Calculated properties

We ran r²SCAN + spin-orbit coupling on C7H13N3O3 in P-1 and found that its valence-band spin splitting Δ_v is 0.00 meV, its valence-band linear Rashba/Dresselhaus spin-splitting coefficient is 0.00 eV Å, its magnitude of the conduction-band spin splitting is 0.00 meV and its k-linear conduction-band spin-splitting coefficient is 0.00 eV Å.
We ran r2SCAN on Cu5Al in Amm2 and found that its formation enthalpy is -0.10 eV per atom.
We ran HSE06 on K2PtSeS in Imm2 and found that its calculated smallest direct band-gap energy E_g,dir is 2.85 eV, its calculated band gap with SOC is 2.15 eV and its calculated E_g^dir (with SOC) is 2.69 eV.
When Ba3Pt2Ag2Zn4 in P-3m1 is calculated with r2SCAN, the mean atomic volume is 26.1 Å³/atom.
When MnSn2Te4 in C2/m is calculated with r²SCAN+rVV10, the Mn-projected spin moment magnitude from a calculation with spin-orbit coupling is 4.20 μ_B.
We ran r2SCAN on K4MgZnSn2 in C2/m and found that its shortest Zn–Sn bond length is 2.60 angstrom, its shortest Mg–Sn bond length is 2.77 angstrom and its shortest K–Sn bond length is 3.73 angstrom.
When La2InN3 in C2/c is calculated with r2SCAN, the elastic tensor component C46 is -9.5 GPa.
When CaRuIrP2 in P3221 is calculated with r2SCAN, the DOS(E_F) (with SOC) is 0.33 per eV per atom and the cohesive energy with SOC is 5.24 eV per atom.